{"compound": "molybdenum", "space_group": "Im-3m", "system": "ordered substitutional alloy with Ta occupying 1/16 of the Mo sites, charge-neutral Mo15Ta cell with Pm-3m symmetry, uniaxial tensile loading along [100], all other stress components relaxed to zero", "method": "PBEsol", "remark": "not checked against measurements; earlier instabilities weren't tested; too small to tell from the k-mesh's error", "change in ideal tensile strength relative to the pure host [%]": -0.6}